Computed values

When a defect pair of a selenium vacancy and chlorine replacing selenium in 2H-WSe2 (2H polytype, at the measured lattice, charge +1, atom: Se with 3 W at 2.52 to 2.53 Å and 1 Cl at 3.25 Å, 3.2 Å from the defect) is calculated with DFT (r2SCAN), the Se Bader charge q (ground state) is -0.51 e and the Se Bader charge variation ΔQ with respect to the perfect lattice is 0.03 e.

We ran r²SCAN on r²SCAN+rVV10 geometries on a Se atom (in HSe; bonded to H, and to 3 Ru of the surface) of reacted H2Se (split into HSe (on Ru) and H (on Ru)) on Ru(0001)-p(2×2)-O (θ = 1/4, hcp sites) (coverage 0.99 per nm²) (remark: other products may be lower) and found that its ground-state q_Bader(Se) is -0.01 e, its final-state Bader charge of Se, including the core-hole charge is -0.05 e and its ΔN_Bader of the adsorbate (core-hole state minus ground state, overestimates charge transfer) is 0.80.